DFT results

- Cu_5 on clean MgO(100), unreacted with the surface: r²SCAN+rVV10 (remark: this method missed its lab check; the flat form isn't level) energy of the heaped or upright form less the flat-lying form -0.64 eV
- Ni_2 cluster on monolayer WSe₂, unreacted with the surface: r²SCAN+rVV10 (remark: this method missed its lab check; an atom lies within the surface; the flat form isn't level) energy of the heaped or upright form less the flat-lying form 0.81 eV
- Al5 supported on H-capped Si(111), with a single H atom per top-layer Si atom, unreacted with the surface: rev-vdW-DF2 (remark: the same calculation in r2SCAN+rVV10 missed its lab check; a larger cell may hold a lower, longer shape; rests on an intact structure that is metastable against reacting with the surface; the heaped form may be barely stable, or a saddle) energy of the heaped or upright form less the flat-lying form -0.20 eV
- a 3-atom Ir cluster on Cu(111), unreacted with the surface: RPBE (remark: the same calculation in r2SCAN+rVV10 missed its lab check) energy of the heaped or upright form less the flat-lying form 1.33 eV
- a 2-atom Cu cluster on monolayer 1T-PtSe2, unreacted with the surface: HSE06+D3(BJ)//r²SCAN+rVV10 (remark: the same calculation in r2SCAN+rVV10 missed its lab check) energy of the heaped or upright form less the flat-lying form 0.49 eV
- 3-atom Ni cluster on α-SiO₂(101) (cristobalite) with a surface F density of 4.9 nm⁻², unreacted with the surface: DFT-PBEsol (remark: the same calculation in r2SCAN+rVV10 missed its lab check; an atom lies within the surface; rests on an intact structure that is metastable against reacting with the surface) energy of the heaped or upright form less the flat-lying form -0.12 eV
- a 6-atom Mg cluster on bare cubic TaN(100), distorted, unreacted with the surface: RPBE (remark: the same calculation in r2SCAN+rVV10 missed its lab check; a larger cell may hold a lower, longer shape; the heaped form may be barely stable, or a saddle; a soft, vacancy-free slab, unlike the real crystal) energy of the heaped or upright form less the flat-lying form 0.67 eV
- a 4-atom In cluster on a free monolayer of MoS2, with one top S in 16 missing, unreacted with the surface: r²SCAN+rVV10 (remark: this method missed its lab check; the flat form isn't level) energy of the heaped or upright form less the flat-lying form 0.40 eV
- Nb_4 on monolayer h-BN, unreacted with the surface: r²SCAN+rVV10 (remark: this method missed its lab check) energy of the heaped or upright form less the flat-lying form 0.42 eV
- 4-atom molybdenum cluster on the (111) surface of silver, unreacted with the surface: DFT-PBEsol (remark: the same calculation in r2SCAN+rVV10 missed its lab check; rests on an intact structure that is metastable against reacting with the surface) energy of the heaped or upright form less the flat-lying form 0.83 eV
- a 3-atom Rh cluster on W(110), unreacted with the surface: RPBE (remark: the same calculation in r2SCAN+rVV10 missed its lab check) energy of the heaped or upright form less the flat-lying form 3.42 eV
- Rh_4 on clean W-terminated WC(0001), unreacted with the surface: DFT-PBEsol (remark: the same calculation in r2SCAN+rVV10 missed its lab check; a larger cell may hold a lower, longer shape) energy of the heaped or upright form less the flat-lying form 3.01 eV
- Pt3 cluster adsorbed on the clean (1̄11) surface of monoclinic HfO₂, unreacted with the surface: r²SCAN+rVV10 (remark: this method missed its lab check) energy of the heaped or upright form less the flat-lying form -0.43 eV
- a 6-atom Ni cluster on bare α-Al2O3(0001), unreacted with the surface: HSE06+D3(BJ)//r²SCAN+rVV10 (remark: the same calculation in r2SCAN+rVV10 missed its lab check; the program warned about an electronic state; the flat form isn't level) energy of the heaped or upright form less the flat-lying form 0.85 eV
- W_n cluster (n = 6) on a clean wurtzite ZnO(101̄0) slab, unreacted with the surface: DFT-PBEsol (remark: the same calculation in r2SCAN+rVV10 missed its lab check; a larger cell may hold a lower, longer shape; rests on an intact structure that is metastable against reacting with the surface; the flat form isn't level) energy of the heaped or upright form less the flat-lying form -1.78 eV
- a 6-atom Pt cluster on bare TaC(100), unreacted with the surface: RPBE (remark: the same calculation in r2SCAN+rVV10 missed its lab check) energy of the heaped or upright form less the flat-lying form -0.43 eV
- a 5-atom Co cluster on bare TiN(100), unreacted with the surface: RPBE (remark: the same calculation in r2SCAN+rVV10 missed its lab check) energy of the heaped or upright form less the flat-lying form -1.05 eV
- 4-atom Mo cluster on bare C54-TiSi2(001), unreacted with the surface: RPBE (remark: the same calculation in r2SCAN+rVV10 missed its lab check; rests on an intact structure that is metastable against reacting with the surface; the thin slab distorts; the surface is metastable, as it has a lower form) energy of the heaped or upright form less the flat-lying form 1.95 eV
- supported Fe_3 cluster on a graphene sheet, unreacted with the surface: rev-vdW-DF2 (remark: the same calculation in r2SCAN+rVV10 missed its lab check) energy of the heaped or upright form less the flat-lying form -0.14 eV
- Pt_2 cluster on monolayer WS₂, unreacted with the surface: DFT-PBEsol (remark: the same calculation in r2SCAN+rVV10 missed its lab check) energy of the heaped or upright form less the flat-lying form 0.69 eV
- Co_5/β-Mo₂N(001) (bare surface), unreacted with the surface: RPBE (remark: the same calculation in r2SCAN+rVV10 missed its lab check; rests on an intact structure that is metastable against reacting with the surface) energy of the heaped or upright form less the flat-lying form -0.21 eV
- a 4-atom Au cluster on bare GaN(10-10), unreacted with the surface: r²SCAN+rVV10 (remark: this method missed its lab check; a larger cell may hold a lower, longer shape) energy of the heaped or upright form less the flat-lying form 0.03 eV
- 5-atom tungsten cluster on the (110) surface of molybdenum, unreacted with the surface: RPBE (remark: the same calculation in r2SCAN+rVV10 missed its lab check) energy of the heaped or upright form less the flat-lying form 1.32 eV
- a 4-atom Cu cluster on β-Si3N4(0001) with 6.0 Si-H and 6.0 NH per nm², unreacted with the surface: HSE06+D3(BJ)//r²SCAN+rVV10 (remark: the same calculation in r2SCAN+rVV10 missed its lab check; rests on an intact structure that is metastable against reacting with the surface; the flat form isn't level) energy of the heaped or upright form less the flat-lying form -0.02 eV
- Au_6 on clean GaAs(110), unreacted with the surface: DFT-PBEsol (remark: the same calculation in r2SCAN+rVV10 missed its lab check; the flat form isn't level) energy of the heaped or upright form less the flat-lying form 0.34 eV
- Pt_6 on clean AlN(101̄0), unreacted with the surface: r²SCAN+rVV10 (remark: this method missed its lab check; a larger cell may hold a lower, longer shape) energy of the heaped or upright form less the flat-lying form 0.13 eV
- 5-atom platinum cluster on the (0001) surface of ruthenium, unreacted with the surface: r²SCAN+rVV10 (remark: this method missed its lab check; a larger cell may hold a lower, longer shape) energy of the heaped or upright form less the flat-lying form 1.33 eV
- a 2-atom Sb cluster on Ti(0001), unreacted with the surface: RPBE (remark: the same calculation in r2SCAN+rVV10 missed its lab check; the slab's magnetism may be an artefact) energy of the heaped or upright form less the flat-lying form 3.23 eV
- W_4 cluster on monolayer MoSe₂, unreacted with the surface: r²SCAN+rVV10 (remark: this method missed its lab check; rests on an intact structure that is metastable against reacting with the surface) energy of the heaped or upright form less the flat-lying form -0.99 eV